DFT results

MgCdZnSe2S (P1) by DFT-HSE06 → reciprocal of the direction-averaged inverse hole effective mass 0.409 m0, isotropic shear modulus μ (Hill approximation) 21.13 GPa, Hill Young's modulus EH 56.36 GPa, maximum zone-centre vibrational frequency of the computational cell 336.2 cm^-1, ΔH_mix relative to MgCdZnSe₃ (Cm) and MgCdZnS₃ (Cm) 0.535 meV per atom, νH 0.334
GaNi₂SbZr₂ (I-42d) by GAM (remark: doubtful) → reciprocal of the direction-averaged inverse hole effective mass 0.993 m0
BaMgOS (Cmcm) by DFT-r2SCAN → reciprocal of the direction-averaged inverse hole effective mass 0.841 m0, isotropic shear modulus μ (Hill approximation) 37.10 GPa, Hill Young's modulus EH 92.18 GPa, maximum zone-centre vibrational frequency of the computational cell 670.9 cm^-1, νH 0.242, longitudinal sound velocity vl (polycrystalline) 5.064 km/s
AlAs₅GaIn₃ (R3m) by DFT-r2SCAN → reciprocal of the direction-averaged inverse hole effective mass 0.078 m0
BaBiHgK (F-43m) by DFT-PBEsol → reciprocal of the direction-averaged inverse hole effective mass 0.404 m0, isotropic shear modulus μ (Hill approximation) 15.07 GPa, Hill Young's modulus EH 37.49 GPa, c11 40.34 GPa, c12 16.36 GPa
Au₂Br₃IRb₆ (C2) by r²SCAN+D4 (remark: doubtful) → reciprocal of the direction-averaged inverse hole effective mass 2.449 m0
Ag3NbS4 (P-43m) by rMGGAC → reciprocal of the direction-averaged inverse hole effective mass 0.835 m0
BeBi₂Si (I-42d) by SCAN+rVV10 (remark: doubtful: the gap is so narrow that the bands may be inverted) → reciprocal of the direction-averaged inverse hole effective mass 0.051 m0